Calculated properties

* Co4PtNi in P6/mmm, at 12 GPa: r2SCAN mean atomic volume 11.2 Å^3/atom
* BaSbO3 in R-3, -0.75% (11-20) biaxial strain: SevenNet-0 (machine-learned potential) lowest q = 0 optical phonon frequency ν_opt (minus sign if imaginary) 31.00 1/cm
* In6SbAs5 in Cm: HSE06 (remark: doubtful) theoretical energy band gap 0.30 eV
* Ni2PtAl3 in Cmmm: PBEsol (remark: without LO-TO splitting) top zone-centre optical mode 360 1/cm
* InGaS3 in Cmc2_1, +0.75% (010) biaxial strain: r2SCAN+D3(BJ) mean atomic volume 22.5 Å^3/atom
* HfAu4 in I4/m: r2SCAN mean atomic volume 17.8 Å^3/atom
* Ag2ZnGeTe4 in I-4: PBE0 theoretical Eg (direct) 1.459 eV
* MgZr3N in Pmmm, pressurized to 4 GPa: r2SCAN unit cell dimension a 3.289 angstrom, b 4.388 angstrom, c-axis lattice parameter 6.391 angstrom, theoretical density 5.617 g cm⁻³, average nearest-neighbor distance ⟨dNN⟩ 2.411 angstrom, shortest Zr–X distance (X in the first shell) 2.194 angstrom
* IBr in Cmcm: optB88-vdW (remark: doubtful: it relaxed to a cell whose proportions differ from the given one's by over 8%) mean atomic volume 38.1 Å^3/atom
* InGaO3 II, pressurized to 3 GPa: HSE06 lowest q = 0 optical phonon frequency ν_opt (minus sign if imaginary) 87.64 1/cm
* Ba2TiMnSe6 in P-3m1, +2.25% biaxial strain parallel to (0001), zero out-of-plane strain: r2SCAN (remark: not the ground state) average nearest-neighbor distance ⟨dNN⟩ 2.715 angstrom, shortest Ti–X distance (X in the first shell) 2.562 angstrom, longest Ti–X distance (X = first-shell neighbor) 2.562 angstrom
* BaCd2 in Fd-3m: MS-PBEl near-Fermi-level density of states (DOS, window half-width ≈ 0.2 eV) 0.940 states/eV per atom
* BiSc3Se6 in Pm: r2SCAN+D3(BJ) lowest q = 0 optical phonon frequency ν_opt (minus sign if imaginary) 52.88 1/cm
* CuF3 in R-3c: PBEsol lowest q = 0 optical phonon frequency ν_opt (minus sign if imaginary) 89.09 1/cm
* ordered Sn0.125Si0.875 in P-4m2, +2.4% biaxial strain parallel to (001), zero out-of-plane strain: GFN1-xTB (tight binding) theoretical Eg (direct) 0.441 eV
* ScIn3O6 in P-6m2: PBEsol static dielectric constant ε0 21.1
* Ra2YSbO6 in Immm, fixed Ra2YBiO6 cell: HSE06 theoretical Eg (direct) 4.734 eV
* Mg5Co in P4/mmm: EAM (force field) (remark: doubtful: it relaxed to a cell whose proportions differ from the given one's by over 8%) incompressibility 43 GPa
* MgAg2Al2 in C2/m: PET-MAD-S 1.6 (machine-learned potential) G_VRH 35.85 GPa, E_VRH 93.55 GPa, Hill-averaged Poisson ratio 0.305, polycrystalline P-wave velocity 4.775 km/s, S-wave velocity of the polycrystalline material 2.531 km/s, Debye temperature derived from elastic moduli 324.7 K
* Hf3C2N in P-3m1: PBEsol (remark: doubtful: two programs disagree under PBEsol) elastic stiffness c11 524.2 GPa
* BaSrBi2O2Se3 in Cm: PBEsol (remark: without LO-TO splitting) top zone-centre optical mode 524 1/cm
* TiSi3O8 in P-4, fixed GeSi3O8 cell: HISS theoretical Eg (direct) 7.517 eV
* CaBi in P6_3/mmc: r2SCAN+SOC mean atomic volume 34.7 Å^3/atom
* Fe8CoNi3 in C2/m: MEAM (force field) mean atomic volume 11.6 Å^3/atom